First-principles data

r²SCAN+rVV10 predicts that tris(dimethylamino)(methyl)silane adsorbed on amorphous SiO2 with 4.1×10¹⁴ OH/cm² (A = 1.45 nm² per cell) (remark: one patch of a glass that a learned potential made; the slab has a lower form) has a closest approach of the molecule's N to any surface H atom of 1.64 Å and a net Bader charge of the adsorbed molecule of 0.17 e.